{"compound": "TiSi2O6", "space_group": "C222, orthorhombic", "system": "-3% biaxial (001) strain at constant perpendicular cell length", "method": "GGA-PBE", "ΔE vs. the undeformed cell [meV atom⁻¹]": 21.48, "half-trace of the in-plane stress tensor (compression negative) [GPa]": -7.036}
{"compound": "gallium aluminum antimonide GaAl2Sb3", "space_group": "P3m1, trigonal", "system": "+1.2% uniaxial strain parallel to [0001]", "method": "GGA-PBE", "ΔE vs. the undeformed cell [meV atom⁻¹]": 1.154, "uniaxial stress (tension positive) [GPa]": 1.048}
{"compound": "Pt-Ni-Cu compound Pt2NiCu3", "space_group": "Cm, monoclinic", "system": "biaxially strained by -2% in the (001) plane", "method": "SevenNet-0 (machine-learned potential)", "ΔE vs. the undeformed cell [meV atom⁻¹]": 11.50, "half-trace of the in-plane stress tensor (compression negative) [GPa]": -7.474}
{"compound": "FeCr2S2Se2", "space_group": "C2/m, monoclinic", "system": "biaxially strained by -1.6% in the (001) plane", "method": "MACE-MPA-0 (machine-learned potential)", "ΔE vs. the undeformed cell [meV atom⁻¹]": 2.671, "half-trace of the in-plane stress tensor (compression negative) [GPa]": -1.492}
{"compound": "CdHgSTe", "space_group": "P3m1", "system": "-1.5% biaxial strain in the (0001) plane", "method": "SevenNet-l3i5 (machine-learned potential)", "ΔE vs. the undeformed cell [meV atom⁻¹]": 2.790, "half-trace of the in-plane stress tensor (compression negative) [GPa]": -0.955}
{"compound": "Cu2SnS3 (dicopper tin trisulfide)", "space_group": "Cc, monoclinic", "system": "biaxially strained by +2% in the (001) plane", "method": "r²SCAN", "ΔE vs. the undeformed cell [meV atom⁻¹]": 6.888, "half-trace of the in-plane stress tensor (compression negative) [GPa]": 2.705}
{"compound": "C36 TiCo2", "system": "uniaxially strained by +2% along [0001], zero transverse strain", "method": "SevenNet-l3i5 (machine-learned potential)", "ΔE vs. the undeformed cell [meV atom⁻¹]": 4.029, "uniaxial stress (tension positive) [GPa]": 5.177}
{"compound": "zirconium cobalt germanide Zr4Co7Ge6", "space_group": "Im-3m, cubic", "system": "biaxially strained by +1.2% in the (111) plane", "method": "SevenNet-0 (machine-learned potential)", "ΔE vs. the undeformed cell [meV atom⁻¹]": 3.004, "half-trace of the in-plane stress tensor (compression negative) [GPa]": 2.693}
{"compound": "TiSiO4 (titanium orthosilicate)", "space_group": "P2, monoclinic", "system": "biaxially strained by +3% in the (100) plane", "method": "MACE-MPA-0 (machine-learned potential)", "ΔE vs. the undeformed cell [meV atom⁻¹]": 4.284, "half-trace of the in-plane stress tensor (compression negative) [GPa]": 1.363}
{"compound": "GaN (gallium nitride)", "system": "+1.5% biaxial (0001) strain at constant perpendicular cell length", "method": "Tersoff (force field)", "ΔE vs. the undeformed cell [meV atom⁻¹]": 7.744, "half-trace of the in-plane stress tensor (compression negative) [GPa]": 7.034}
{"compound": "PtRhAl4", "space_group": "P4/mmm", "system": "+1.5% uniaxial strain along [100]", "method": "PET-MAD-S 1.6 (machine-learned potential)", "ΔE vs. the undeformed cell [meV atom⁻¹]": 2.706, "uniaxial stress (tension positive) [GPa]": 3.373}
{"compound": "Zn3S2Se", "space_group": "Imm2, orthorhombic", "system": "-3% biaxial (010) strain at constant perpendicular cell length", "method": "GGA-PBEsol", "ΔE vs. the undeformed cell [meV atom⁻¹]": 21.97, "half-trace of the in-plane stress tensor (compression negative) [GPa]": -5.903}
{"compound": "Ti8Si7Ge", "space_group": "P2/m, monoclinic", "system": "-2.4% uniaxial strain parallel to [100]", "method": "PET-OMAD-S (machine-learned potential)", "remark": "doubtful", "ΔE vs. the undeformed cell [meV atom⁻¹]": 0.967, "uniaxial stress (tension positive) [GPa]": -0.774}
{"compound": "Cd3ZnS2Se2", "space_group": "Pm, monoclinic", "system": "biaxially strained by -1.2% in the (001) plane", "method": "Stillinger-Weber (force field)", "ΔE vs. the undeformed cell [meV atom⁻¹]": 3.110, "half-trace of the in-plane stress tensor (compression negative) [GPa]": -1.675}
{"compound": "barium lead titanium oxide BaPbTi2O6", "space_group": "Pmm2, orthorhombic", "system": "biaxially strained by -3% in the (001) plane", "method": "GGA-PBEsol", "ΔE vs. the undeformed cell [meV atom⁻¹]": 13.37, "half-trace of the in-plane stress tensor (compression negative) [GPa]": -4.578}
{"compound": "WMoS3Se", "space_group": "P3m1, trigonal", "system": "biaxially strained by -1.5% in the (0001) plane", "method": "GFN1-xTB (tight binding)", "ΔE vs. the undeformed cell [meV atom⁻¹]": 5.229, "half-trace of the in-plane stress tensor (compression negative) [GPa]": -3.224}